Simulation summary

* bare monoclinic HfO2(001), C atom (bonded to H, O and 2 C) of intact adsorbed AlMe2(OiPr), coverage 0.95 per nm²: PBEsol ΔSCF on r2SCAN+rVV10 geometries (remark: its lab check passed, but had no case like this; the surface is metastable, as it has a lower form; at best metastable, as a reacted form is lower; a bond of the surface opens) binding energy Eb of the carbon 1s level with respect to the vacuum level of the surface without adsorbates (calibrated to one measured line) 292.11 eV